{"compound": "Al(CH3)I2(ads) → Al(CH3)I(ads) + I(ads) on the Mo(321) surface", "method": "r²SCAN+rVV10//rev-vdW-DF2", "remark": "the same calculation in rev-vdW-DF2 missed its lab check; no saddle, as the path falls straight to the products; a reactant or product has no intact minimum", "barrier along the proposed path, relative to the gas-phase reactant [eV]": -3.42}
{"compound": "the reaction O2* → 2 O* on Ru(0001) precovered with 2.9 C2H5 per nm²", "system": "1.02 nm² cell", "method": "rev-vdW-DF2", "remark": "this method missed its lab check on clean surfaces' barriers; the layer rearranges into a higher form than its reference, and a lower one may exist; the search may have missed a lower arrangement of the layer; any barrier to entering the layer is left out; no saddle, as the path falls straight to the products", "barrier along the proposed path, relative to the gas-phase reactant [eV]": -2.01}
{"compound": "IrF6(ads) → IrF5(ads) + F(ads) on Ir(111) at an Al precoverage of 11.6 nm⁻²", "system": "slab area 1.03 × 10⁻¹⁴ cm² per cell", "method": "RPBE//rev-vdW-DF2", "remark": "the surface itself rearranges; the search may have missed a lower arrangement of the layer; no saddle was found on the path; further bonds break past the saddle", "barrier along the proposed path, relative to the gas-phase reactant [eV]": -5.66}